formula	symmetry	case	theory	result
kotulskite (PdTe)	-	-	PET-MAD-S 1.6 (machine-learned potential)	lowest optical phonon frequency at Γ (imaginary shown as negative) 61.89 cm⁻¹
HfZrTi2Ni4Ge4	Pm	+2.25% shear strain between [010] and [001]	r2SCAN	lowest optical phonon frequency at Γ (imaginary shown as negative) 112.7 cm⁻¹
NiPdZn2As2	P-4m2	+1.5% uniaxial strain along [100]	r2SCAN	lowest optical phonon frequency at Γ (imaginary shown as negative) 61.91 cm⁻¹
CdHg₂Zn₃Te₆	Pmm2	-	PBEsol	lowest optical phonon frequency at Γ (imaginary shown as negative) 20.48 cm⁻¹; lattice thermal conductivity at 300 K, averaged over x, y and z 1.917 W m-1 K-1; directionally averaged lattice thermal conductivity at 300 K without isotope scattering 1.938 W m-1 K-1